First-principles data

DFT-PBEsol run on AlHf4P [I422], Nb_Hf, 1/16 substitution finished: energy of substitution = 0.2 eV
DFT-PBEsol run on As2BaO8Zr [C2/m], Sr_Ba, 1/4 substitution finished: energy of substitution = 0.2 eV
DFT-HSE06 run on Au3Ge4La2Pd [P-4m2], Ga_Ge (site 2 of 3), 1/16 substitution (remark: doubtful) finished: energy of substitution = -0.5 eV
DFT-PBEsol run on HfMg2Sc3 [P4/mmm], Cu_Mg, 1/8 substitution finished: energy of substitution = 0.2 eV
DFT-HSE06 run on MoO2 [Fm-3m], F_O, 1/32 substitution (remark: doubtful: it includes the strain energy of another functional's geometry) finished: energy of substitution = 1.3 eV
BEEF-vdW run on CuS2Y [Pnma], Se_S (4-fold site), 1/16 substitution (remark: doubtful: it includes the strain energy of another functional's geometry) finished: energy of substitution = 0.6 eV
DFT-r2SCAN run on Al2MgO4 [I41/amd], As_O, 1/16 substitution finished: energy of substitution = 10.2 eV
DFT-PBEsol run on HfPtSi [Pnma], Fe_Si, 1/8 substitution (remark: doubtful) finished: energy of substitution = 2.4 eV